Simulation summary

ferroelectric orthorhombic zirconia, Co<sub>i</sub> defect
functional: DD-RSH-CAM
remark: a lower state may be missing; less sure for a partly filled d or f shell; a charge may not be stable; the carriers may be the host's own; this method missed its lab check
transition level above valence band (+4/+3): 0.25 eV
transition level below conduction band (+4/+3): 6.22 eV

IGZO (InGaZnO<sub>4</sub>) (P2/m), nearest-neighbor Sn<sub>Ga</sub>–H<sub>i</sub> pair, ordered cation arrangement, net magnetization 1 μB (q = +1), 0 μB (q = 0), local-minimum rather than ground-state structure for q = 0
functional: DFT-HSE06
remark: one charge is never the lowest (negative U); the pair isn't bound at some charges
transition level above valence band (+1/0): 2.61 eV
transition level below conduction band (+1/0): 0.41 eV

quartz (silica) (P3<sub>2</sub>21), Pd<sub>Si</sub> defect, M<sub>tot</sub> = 1 μ_B at q = +1, M<sub>tot</sub> = 2 μ_B at q = 0
functional: DFT-HSE06
remark: the spin is unsure; a lower state was found
transition level above valence band (+1/0): 0.89 eV
transition level below conduction band (+1/0): 6.93 eV

alpha-gallium oxide (R-3c), Ag<sub>Ga</sub> defect
functional: DFT-HSE06
remark: less sure for a partly filled d or f shell; the host's gap may be too narrow
transition level above valence band (+2/+1): 0.88 eV
transition level below conduction band (+2/+1): 3.76 eV
transition level above valence band (+1/0): 1.24 eV
transition level below conduction band (+1/0): 3.40 eV
transition level above valence band (0/-1): 2.40 eV
transition level below conduction band (0/-1): 2.23 eV

rutile SnO2 (P42/mnm), Al on Sn's site, in its lowest form at each charge
functional: HSEsol
remark: not checked against measurements
transition level above valence band (+1/0): 0.18 eV
pressure coefficient of the transition level's height above the valence band (+1/0): -9 meV/GPa
pressure coefficient of the transition level's depth below the conduction band (+1/0): 62 meV/GPa

zinc oxide (ZnO), Ag<sub>Zn</sub> defect, M<sub>tot</sub> = 1 μ_B at q = 0, M<sub>tot</sub> = 0 μ_B at q = -1
functional: DD-r2SCAN
transition level above valence band (0/-1): 1.50 eV
transition level below conduction band (0/-1): 1.84 eV
observed: ZnO (P63mc): defect level above the valence band = 0.2 eV (for Ag, acceptor, photoluminescence), defect level below the conduction band = 0.23 eV (for Ag, acceptor)

Co on Mo's site in free-standing monolayer 2H-MoSe2
functional: r2SCAN+rVV10
remark: such values missed their lab check
transition level above valence band (+2/+1): -0.58 eV
transition level below conduction band (+2/+1): 2.15 eV
transition level relative to the vacuum level (+2/+1): -6.16 eV
transition level above valence band (+1/0): 0.30 eV
transition level below conduction band (+1/0): 1.27 eV
transition level relative to the vacuum level (+1/0): -5.28 eV

rutile magnesium fluoride (P4<sub>2</sub>/mnm), Sb<sub>Mg</sub> defect
functional: DFT-HSE06
remark: the host's gap may be too narrow
transition level above valence band (-2/-3): 8.87 eV
transition level below conduction band (-2/-3): 0.60 eV

zinc-blende InP (F-43m), interstitial As
functional: G0W0@r2SCAN + r2SCAN+rVV10 relaxation energies
remark: a lower state may be missing; a charge may not be stable; the guest may have taken a host atom's site; not converged with the cell's size; not checked against measurements
transition level above valence band (+2/+1): 0.24 eV

interstitial Li in amorphous Si<sub>4</sub>O<sub>5</sub>N<sub>2</sub>, energetically preferred site of each cell, arithmetic mean over cells
functional: DD-PBE0 on r2SCAN geometries
remark: not checked against measurements; a learned potential made the glass; charge or spin leaves the guest in some cells
transition level above valence band (+1/0): 4.57 eV

isolated silicon adatom on an unsupported 2H-MoS<sub>2</sub> monolayer
functional: r2SCAN+rVV10+SOC
remark: such values missed their lab check
transition level above valence band (0/-1): 2.18 eV
transition level below conduction band (0/-1): -0.45 eV
transition level relative to the vacuum level (0/-1): -3.94 eV

phosphorus substituting for selenium in a free-standing black-phosphorus-like puckered GeSe monolayer
functional: DFT-HSE06
remark: depends on the cell's size; such values missed their lab check
transition level above valence band (+1/0): -0.05 eV
transition level below conduction band (+1/0): 1.96 eV
transition level relative to the vacuum level (+1/0): -5.17 eV

m-hafnium oxide, Hf<sub>i</sub> defect, M<sub>tot</sub> = 0 μ_B at q = 0, M<sub>tot</sub> = 1 μ_B at q = -1
functional: HISS
remark: this method missed its lab check
transition level above valence band (0/-1): 5.92 eV
transition level below conduction band (0/-1): 0.66 eV

F adatom on freestanding monolayer 1T-HfS<sub>2</sub>
functional: rev-vdW-DF2
remark: depends on the cell's size; the same atoms are lower as another defect; one charge is never the lowest in HSE06 (negative U); such values missed their lab check
transition level above valence band (+1/0): -0.51 eV
transition level below conduction band (+1/0): 1.73 eV
transition level relative to the vacuum level (+1/0): -7.03 eV

gallium nitride (GaN), Ir<sub>i</sub> defect, most stable configuration of each charge state
functional: DFT-HSE06
remark: not checked against measurements
transition level above valence band (+1/0): 2.27 eV
pressure coefficient of the transition level's height above the valence band (+1/0): 5 meV/GPa
pressure coefficient of the transition level's depth below the conduction band (+1/0): 33 meV/GPa

sulfur substituting for germanium in a free-standing black-phosphorus-like puckered GeS monolayer
functional: dielectric-dependent range-separated hybrid r2SCAN
remark: the same atoms are lower as another defect; one charge is never the lowest in HSE06 (negative U); such values missed their lab check
transition level above valence band (0/-1): 2.24 eV
transition level below conduction band (0/-1): 1.22 eV
transition level relative to the vacuum level (0/-1): -3.91 eV

diamond cubic Si (Fd-3m), Mg on Si's site, net spin 1 μB at charge -1 and 0 μB at charge -2
functional: DD-r2SCAN
transition level above valence band (-1/-2): 0.78 eV
transition level below conduction band (-1/-2): 0.37 eV

sinoite (disilicon dinitride oxide), Zn<sub>Si</sub> defect
functional: DD-RSH-CAM
remark: the host's gap may be too wide
transition level above valence band (-1/-2): 3.01 eV
transition level below conduction band (-1/-2): 5.10 eV

N on O's site in amorphous In2O3, at an O site originally bonded to In at 2.09 Å, In at 2.14 Å, In at 2.17 Å
functional: DFT-r2SCAN
remark: a learned potential made the glass; not checked against measurements, and a related check on crystals missed; one site in one model
transition level above valence band (+1/-1): 1.34 eV

gallium phosphide (GaP), nearest-neighbor O<sub>P</sub>–V<sub>Ga</sub> pair, most stable configuration of each charge state
functional: DFT-HSE06
remark: not checked against measurements
transition level above valence band (0/-1): 0.53 eV
pressure coefficient of the transition level's height above the valence band (0/-1): -12 meV/GPa
pressure coefficient of the transition level's depth below the conduction band (0/-1): -8 meV/GPa

rhombohedral yttrium oxyfluoride, Mg<sub>Y</sub> defect
functional: r2SCAN with HSE06 band edges
remark: the host's gap may be too narrow; the carriers probably lie mostly on the host's atoms; this method missed its lab check
transition level above valence band (+1/-1): 1.54 eV
transition level below conduction band (+1/-1): 5.10 eV

cubic yttrium oxide, Na<sub>Y</sub> defect, Wyckoff 8a site, 6-fold coordinated by O, mean neighbour distance 2.28 Å
functional: DD-RSH-CAM
remark: the host's gap may be too wide
transition level above valence band (+4/+3): 0.87 eV
transition level below conduction band (+4/+3): 6.21 eV
transition level above valence band (+3/+2): 1.41 eV
transition level below conduction band (+3/+2): 5.67 eV
transition level above valence band (+2/+1): 1.66 eV
transition level below conduction band (+2/+1): 5.42 eV

interstitial Ge in amorphous Si<sub>3</sub>N<sub>4</sub>, energetically preferred site of each cell, arithmetic mean over cells
functional: PBEsol on r2SCAN geometries
remark: not checked against measurements; a learned potential made the glass; the guest binds to a flaw of the glass in some cells
transition level above valence band (+2/0): 1.03 eV

ordered In<sub>0.75</sub>Al<sub>0.25</sub>As (P-43m), O<sub>As</sub> defect, alloy with ordered site occupancies
functional: r2SCAN+rVV10 with HSE06 band edges
remark: spin-orbit coupling matters here, and is left out; this method missed its lab check
transition level above valence band (+1/-1): 0.75 eV
transition level below conduction band (+1/-1): 0.28 eV